Simulation summary

r²SCAN+rVV10 gives a 6-atom Ni cluster on bare Si(100), with buckled dimers (p(2×2)) (lowest flat-lying form) (remark: may include a change of the surface itself; an atom lies within the surface; the lowest form lies wholly beneath the top layer; the flat form isn't level) a shortest Ni-Ni internuclear distance in the cluster of 2.46 Å, a distance to the nearest surface Si atom of 2.24 Å, a sum of the Bader charges of the cluster atoms of -2.11 e, a net spin magnetisation of the cluster by Hirshfeld partitioning of 0.0 Bohr magnetons and an adhesion energy from a single-point free-cluster reference at the supported geometry (positive if bound) of 20.73 eV.

HSE gives a vacancy on the Si site near the SiO2-on-4H-SiC(11-20) interface (4H-SiC region, 5.3 Å from interface no. 1, 4 C in the site's first coordination shell) (remark: one site in one model; this method missed its lab check) a vertical transition level for charge -2 to -3 above the VBM of 4H-SiC of 3.10 eV, a reorganization energy in the final charge state, q = -2 → -3 of 0.35 eV, a vertical transition level for charge -3 to -2 above the VBM of 4H-SiC of 2.42 eV, a reorganization energy in the final charge state, q = -3 → -2 of 0.34 eV and an offset ΔQ of the potential energy minima in the configuration coordinate diagram, -2/-3 of 0.9 amu^½ Å.

RPBE//r²SCAN+rVV10 predicts that the reaction Hf(CH3COO)4* → Hf vacancy + Hf(CH3COO)4(g) at a top Hf atom (originally bonded to 4 O and 3 Cl) on chlorinated m-HfO2(-111) with 9.2 Cl/nm² (A = 1.31 nm² per surface cell) (remark: not checked against measurements; includes the strain of a crowded layer; may include a rearrangement of the surface) has an E_des of the etch product of -0.42 eV.

rev-vdW-DF2 gives the band of the bend of OH bonded to two Zn (the lower in wavenumber of 2 such; one mode per cell) at the reacting site before the step O-AlCl2* + H2O → O-AlCl(OH)* + HCl (earlier: AlCl3 monomer binds at O-H and loses Cl as HCl) on amorphous InGaZnO4 with 6.9 OH per nm² (1.2 nm² cell) (remark: not checked against measurements; one small patch, and a learned potential made the glass) an IR intensity per cell with the field normal to the surface of 0.4 km/mol.

GGA-PBEsol predicts that the band of the C-H stretch of CH3 bonded to C (the lower in wavenumber of 2 such; one mode per cell) at the reacting site after the step Pt(MeCp)Me3 → Pt(MeCp)Me2* + Me* on bare (111)-oriented Ir (A_cell = 1.0 nm²) (remark: such values missed their lab check in r2SCAN+rVV10; other bonds also changed, which the equation doesn't show; the product may have lower forms) has a harmonic frequency of 2602 cm^-1.

GGA-PBEsol gives (Si, Ce) co-doped monoclinic ZrO2 (P21/c) with 3.12% Si and 3.12% Ce on the cation sites (relaxed lattice parameters and positions (zero stress), one Zr30SiCeO64 SQS, no configurational averaging) (remark: not checked against measurements) an ε∞ (mean) of 5.29.

r²SCAN gives a Zn atom (bonded to 4 O; 3.43 Å from the defect) at an O vacancy holding one H (charge -1; as H on metal; the missing O was bonded to 3 In and 1 Zn; nearest metals In at 2.2 Å, In at 2.2 Å, Zn at 2.3 Å, In at 2.3 Å and In at 3.1 Å) in amorphous In-Zn-O with In:Zn = 1:2 (remark: such values missed their lab check; a learned potential made the glass; it may ionize in a larger cell; metals trap two of the electrons, and in HSE06 such forms are almost never as stable as charge +1) a nuclear quadrupole coupling constant C_Q of ⁶⁷Zn of -25.8 MHz and an asymmetry parameter η of the electric field gradient tensor of 0.63.

DD-PBE0 on HSE06 geometries gives Co on the Y site (CoY) in C-type Y2O3 (charge -2, spin 1, on the Y site with 6 O at a mean 2.28 Å, about C1 symmetry, nucleus: Co with 3 O at 2.01 to 2.09 Å, part of the defect and with the most spin) (remark: transition-metal guests' couplings missed their lab check; the orbital term is left out, and may be large) a ⁵⁹Co isotropic hyperfine parameter a of -360 MHz and a b(⁵⁹Co) (defined by A∥ = a + 2b) of -58.8 MHz.

r²SCAN predicts that the Mo interstitial (Mo_i) in zinc blende GaAs (No. 216) (total magnetization (μB): 2 for q = +2, 1 for q = +1) has a generalized coordinate change ΔQ, charge states +2/+1 of 2.59 amu^½ Å and a largest atomic displacement between the +2 and +1 charge states of 0.11 Å.

RPBE on r²SCAN geometries predicts that Be on the Zr site (BeZr) in zirconium silicide (ZrSi2) (No. 63) (chemical potentials bounded by the elemental phases or spontaneous vacancy formation, competing compounds not considered) (remark: not checked against measurements) has a heat of solution of bulk beryllium at the Zr-rich limit of 3.80 eV and a heat of solution of bulk beryllium at the Si-rich limit of 2.14 eV.

rev-vdW-DF2 with spin-orbit coupling predicts that 6L MoS2 with layer sequence AbA–BcB–CaC–BcB–AbA–BcB (bottom to top) (stacking listed bottom to top, anions in uppercase) (remark: not checked against measurements) has a proportion of the conduction-band-edge state localised in layer 5 from the bottom of 34 % and a proportion of the conduction-band-edge state localised in layer 6 from the bottom of 11 %.

LC-ωPBE gives a-Al2O3/a-SiO2 interface with a nearby oxygen vacancy (0.9 Å into the amorphous SiO2 from interface 1, total charge 0, reaction: Si-Si + a free H atom → Si• + H-Si, or a bridge of H) (remark: one path at one site in one model; the reactants have a lower arrangement; not checked against measurements) an energy of the initial state relative to the neutral site alone and an isolated H atom of 0.02 eV.

B3LYP-D4/C-PCM gives the aqueous cleavage of the Si-Si bond of Si(OH)2-Si on an edge of a ten-atom cage cut from silicon and capped with H, as on a (100) face (a cluster model of silicon) by NH2O⁻ (3 further explicit waters, etchant at 1 mol/L, associative path) (remark: this method missed its lab check) a free-energy increase ΔG at 25 °C between the two states identified by ωB97M-V as setting the barrier of 61.5 kJ mol⁻¹.

DD-PBE0 on HSE06 geometries gives Rh on the In site (RhIn) in c-In2O3 (charge +1, spin 1/2, on the In site with 6 O at a mean 2.18 Å, about Ci symmetry) a total spin population on the In atoms of 0.01 electrons, a total spin population on the O atoms of 0.23 electrons and a total spin population on the Rh atoms of 0.76 electrons.

ωB97X-D3(BJ) gives the transition state for gas-phase ligand exchange between MoF5 and SiCl4 to give MoClF4 and SiCl3F (doublet pathway) a r(Mo–F) for the bond being broken of 2.10 Å, an order of the breaking molybdenum-fluorine bond from Mayer analysis of 0.32, a r(Si–Cl) for the bond being broken of 2.39 Å, an order of the breaking silicon-chlorine bond from Mayer analysis of 0.58, a Mo-Cl distance (forming bond) of 2.42 Å and a Mayer bond order between the bond-forming Mo and Cl atoms of 0.72.

r²SCAN+rVV10 + harmonic transition-state theory on rescaled rev-vdW-DF2 geometries and vibrations predicts that near-surface B diffusion into the Al-terminated NiAl(100) slab (1.5 B/nm², most stable site at depth ≤ 2.15 Å → most stable site at 2.15–4.3 Å depth) (remark: not checked against measurements; a host atom moved far off its site; metastable, as a structure with a displaced host atom lies lower; run without spin, though it may be magnetic; a lower route may have been missed) has a base-10 logarithm of the rate constant in s⁻¹ at 200 °C of 2.9, a base-10 logarithm of the rate constant in s⁻¹ at 300 °C of 4.6 and a base-10 logarithm of the rate constant in s⁻¹ at 400 °C of 5.8.